1. H-transfer step from adsorbed HCOO to the Ru(101̄1) surface, HCOO* → CO₂* + H*: optB88-vdW//rev-vdW-DF2 (remark: the same calculation in rev-vdW-DF2 missed its lab check) intrinsic activation energy of the surface step, from the adsorbed reactant 0.72 eV
2. the reaction Al(CH3CH(CH2)CH3)3Cl* → Al(CH3CH(CH2)CH3)3* + Cl* on Al-terminated γ-TiAl(110): r²SCAN+rVV10//rev-vdW-DF2 (remark: the same calculation in rev-vdW-DF2 missed its lab check; the slab's lower magnetic state isn't used) intrinsic activation energy of the surface step, from the adsorbed reactant 0.80 eV
3. the reaction Ti(CH3CH(CH3)O)2* → Ti(CH3CH(CH3)O)* + CH3CH(CH3)O* on Si-terminated C49-TiSi2(021) (axes a < c < b): rev-vdW-DF2 (remark: this method missed its lab check; the surface itself rearranges) intrinsic activation energy of the surface step, from the adsorbed reactant 0.53 eV
4. loss of one I atom from adsorbed SiI₃N(CH₃)₂ to the surface, forming SiI₂N(CH₃)₂* and I*, on Si-terminated MoSi₂(112) in the tetragonal phase: rev-vdW-DF2 (remark: this method missed its lab check) intrinsic activation energy of the surface step, from the adsorbed reactant 0.22 eV, transition-state energy relative to the gas-phase reactant -0.97 eV